[r²SCAN] m-hafnium oxide, H_i–Y_Hf, in the q = 0 charge state: Bader charge of O (one atom 3.6 Å from the defect's centre) = -1.30 e, Bader charge of Hf (one atom 4.0 Å from the defect's centre) = 2.64 e, Bader charge of O (one atom 4.6 Å from the defect's centre) = -1.35 e, Bader charge of O (one atom 5.1 Å from the defect's centre) = -1.34 e
[r2SCAN on r2SCAN+rVV10 geometries] silanol-terminated SiO2 (α-cristobalite, (101) face) with 4.9 single ≡Si–OH sites per nm², O atom (in C4H10AlO4; bonded to C and Al; accepting an H bond from O) of the adsorbed product of the step O-AlMe(OiPr)* + O3 → O-AlMe(OCMe2-OOOH)* (earlier: AlMe2(OiPr) monomer binds at O-H and loses Me as CH4), surface concentration Γ = 0.61 nm⁻² (remark: the product may have lower forms): Bader charge of O (ground state) = -1.38 e, Bader charge of O (with the core hole, counting its charge) = -0.79 e, adsorbate's gain of Bader electrons with the core hole (which overstates the charge transfer) = 0.12